Cd<sub>2</sub>SeTe (space group P-4m2), uniaxially strained by -2.25% along [001] by r²SCAN → strain averaged over the two transverse directions 0.924 %
B<sub>6</sub>Sb<sub>5</sub>P (space group P31m), +4.5% shear deformation between [11-20] and [0001] by r²SCAN → strain energy 8.986 meV/atom, shear stress 3.799 GPa
Ba<sub>2</sub>Te<sub>2</sub>SeS (space group P1), biaxially strained by +1.2% in the (001) plane by vdW-DF → strain energy 1.597 meV/atom, mean in-plane stress σ<sub>∥</sub> (positive = tensile) 0.537 GPa
Nb<sub>5</sub>Cr (space group Cmmm) by HSE06 → mean atomic volume 17 Å3/atom
lithium chromite (space group Cmcm) by PBEsol+DMFT → calculated bandgap 2.3 eV
MgTiPtPd (space group F-43m) by r2SCAN+SOC → near-Fermi-level density of states (DOS, window half-width ≈ 0.2 eV) 0.719 states/eV per atom, average electron speed at the Fermi level 3.769 10⁵ m/s
YScAg2 (space group P4/mmm), on the lattice of YScCu2 by HSEsol → calculated bandgap 0.0 eV
LiRh<sub>2</sub>Ga (space group Fm-3m), lattice fixed to that of LiRh<sub>2</sub>Al by PET-OMat-S (machine-learned potential) → minimum optical phonon frequency ω<sub>min</sub> at the Γ point (imaginary modes negative) 162.6 cm⁻¹
ZrSi<sub>2</sub>O<sub>6</sub> (space group P-31m) by PET-MAD-S 1.6 (machine-learned potential) → mean atomic volume 9 Å3/atom
Sr<sub>2</sub>AgZn (space group Fm-3m) by HSEsol → near-Fermi-level density of states (DOS, window half-width ≈ 0.2 eV) 0.755 states/eV per atom, average electron speed at the Fermi level 5.812 10⁵ m/s
Li2BaTiO4 (space group I-42m), +1.5% uniaxial strain along [001], other dimensions held by PBEsol → minimum optical phonon frequency ω<sub>min</sub> at the Γ point (imaginary modes negative) 142.3 cm⁻¹, mean high-frequency relative permittivity 3.763, long-wavelength refractive index n<sub>∞</sub> averaged over polarisation directions 1.940, refractive index difference n<sub>e</sub> − n<sub>o</sub> 0.030
ZrGaAl<sub>2</sub> (space group I4/mmm) by HSE06 → formation enthalpy -0.6 eV per atom
IrPS (space group P213), +3.6% uniaxial strain along [001] by HSE03 → minimum optical phonon frequency ω<sub>min</sub> at the Γ point (imaginary modes negative) 135.9 cm⁻¹
RbMg3ZnPAs2 (space group Pmm2) by HSE06 → calculated bandgap 1.8 eV
WRuN (space group C2/m) by PBEsol (remark: without LO-TO splitting) → highest phonon wavenumber at q = 0 (without LO–TO splitting) 609 cm⁻¹
Li<sub>2</sub>InGaSe<sub>4</sub> (space group I-4), under 1.5 GPa by PBEsol+D3(BJ) → mean atomic volume 23 Å3/atom
SrRu<sub>2</sub>GeAs (space group I4mm), biaxially strained by +1% in the (001) plane by HISS → near-Fermi-level density of states (DOS, window half-width ≈ 0.2 eV) 0.332 states/eV per atom, strain energy 3.280 meV/atom, mean in-plane stress σ<sub>∥</sub> (positive = tensile) 2.769 GPa
Au<sub>4</sub>Sn<sub>3</sub>GeAs<sub>4</sub> (space group P1) by SevenNet-l3i5 (machine-learned potential) → bulk modulus B 44 GPa
CaMg<sub>2</sub>H<sub>6</sub> (space group P4/mmm) by PBEsol → minimum optical phonon frequency ω<sub>min</sub> at the Γ point (imaginary modes negative) 158.5 cm⁻¹, mean high-frequency relative permittivity 4.034, long-wavelength refractive index n<sub>∞</sub> averaged over polarisation directions 2.009, refractive index difference n<sub>e</sub> − n<sub>o</sub> -0.146
ZrZnAlIn (space group Pmmm) by PBEsol → mean atomic volume 18 Å3/atom
inverse Heusler Fe<sub>2</sub>CoGa by SevenNet-l3i5 (machine-learned potential) (remark: without LO-TO splitting) → highest phonon wavenumber at q = 0 (without LO–TO splitting) 205 cm⁻¹
Y<sub>2</sub>In<sub>2</sub>GaN<sub>5</sub> (space group R-3m), -2.25% biaxial strain parallel to (10-10), zero out-of-plane strain by PBEsol → strain energy 17.63 meV/atom, mean in-plane stress σ<sub>∥</sub> (positive = tensile) -10.54 GPa
LiBeAs (space group P4/nmm), +3% biaxial strain parallel to (100), zero out-of-plane strain by LDA → strain energy 11.19 meV/atom, mean in-plane stress σ<sub>∥</sub> (positive = tensile) 4.149 GPa
Sr<sub>6</sub>SiGeO<sub>2</sub> (space group Imm2), under 2 GPa by PBEsol (remark: without LO-TO splitting) → highest phonon wavenumber at q = 0 (without LO–TO splitting) 367 cm⁻¹
molybdenum, biaxially strained by +1.6% in the (111) plane by r²SCAN (remark: doubtful) → strain energy 10.68 meV/atom
AgAl<sub>3</sub>As<sub>2</sub>Te<sub>2</sub> (space group P-4m2) by PBEsol+D3(BJ) → isotropic shear modulus μ (Hill approximation) 23.32 GPa, E<sub>VRH</sub> 62.52 GPa, elastic constant C<sub>11</sub> 106.1 GPa, elastic constant C<sub>12</sub> 33.99 GPa, elastic constant C<sub>13</sub> 54.18 GPa
SrZn<sub>2</sub>Al<sub>2</sub> (space group P4/mmm) by MACE-MPA-0 (machine-learned potential) → mean atomic volume 21 Å3/atom
cubic potassium zinc trifluoride by PBE0 → calculated bandgap 7.0 eV
BaCuAgGeS3Se (space group P1) by TASK → calculated minimum direct band gap 1.404 eV
spinel zinc gallium oxide (space group Fd-3m), uniaxially strained by -1.5% along [111] by r2SCAN+D3(BJ)-ATM → mean atomic volume 10 Å3/atom
Cu<sub>2</sub>GeSe<sub>2</sub>Te (space group Imm2) by r²SCAN → mean atomic volume 23 Å3/atom
Sn<sub>3</sub>S<sub>2</sub>Se (space group Immm) by optB88-vdW → mean atomic volume 27 Å3/atom